Calculated properties

## Li7Ni2Rh5B4 [Cmmm]
r2SCAN results
cell volume per atom: 11.7 Å^3/atom

## IrPtBe2 [Fm-3m, cubic]
PBE results
cell volume per atom: 11.2 Å^3/atom

## TmIrPtB [P3212, trigonal]
PBE results
remark: 4f moments left out
magnetization M: 0.00 Bohr magnetons per atom

## TiSiO4 [F-43m]
r2SCAN results
K_0: 121 GPa

## BaU2Sb2As2 [P4/nmm, tetragonal]
the learned potential PET-OMATPES, at its own relaxed structure and not DFT's results
mean atomic volume of the MLFF-optimized structure: 31.72 Å^3/atom
MLFF-predicted E_form after MLFF relaxation: -0.887 eV per atom
ML-potential decomposition energy (negative if stable, all structures relaxed with the same potential): 190 meV per atom

## LaNi5Ga3 [Cmcm, orthorhombic]
r2SCAN results
cell volume per atom: 15.0 Å^3/atom

## LaBiO2Te [Cmcm, orthorhombic]
r2SCAN+D4 results
crystal density: 7.98 g/cc
signed distance to the hull of all other phases (positive above): 30 meV per atom

## LiCuGe [Cmcm]
PBEsol results
formation energy from the elements: -0.23 eV per atom

## RaCuO2I [Cmcm, orthorhombic]
HSE06 results
formation energy from the elements: -1.44 eV per atom

## LaP [P63/mmc], no spin
PBE results
crystal density: 4.94 g/cc
cohesive energy: 5.23 eV per atom
N(E_F): 0.03 per eV per atom
experiment: LaP (Fm-3m): cohesive energy = 1050 kJ/mol (heats of formation); LaP (cubic, Fm-3m): density = 5.18 g/cm³

## Li2MoF5 [C2/m, monoclinic]
r2SCAN+U results
largest local moment: 1.70 μB
μ_0M_s: 0.00 T
min(E_non-FM) − E_FM: -54 meV per magnetic atom

## Cd2AsBr [P-4m2, tetragonal]
r2SCAN results
crystal density: 5.09 g/cc
signed distance to the hull of all other phases (positive above): 29 meV per atom
cohesive energy: 2.07 eV per atom

## Pr5Pt3Au [P63/mcm]
r2SCAN results
cell volume per atom: 26.2 Å^3/atom

## LiMg3Mn2Te6 [P-4m2]
r2SCAN results
calculated E_g: 0.00 eV

## defect chalcopyrite zinc indium selenide
r2SCANh results
calculated E_g: 2.05 eV
experiment: band gap = 1.82 eV (defect chalcopyrite, 298 K)

## La9Ni2As6Te2 [R-3m, rhombohedral]
r2SCAN results
formation energy from the elements: -1.60 eV per atom